Compound & Space group & System & Theory & Result \\
\hline
tetragonal Sc2FeCuCo4C2 & I4/mmm, No. 139 & - & DFT-PBEsol & volume 11 Å³ per atom \\
monoclinic Sc2InAlN4 & P2/m, No. 10 & +1.2% uniaxial strain along [100] & DFT-r2SCAN & strain energy per atom 1.533 meV atom⁻¹; uniaxial stress σ (positive in tension) 3.882 GPa \\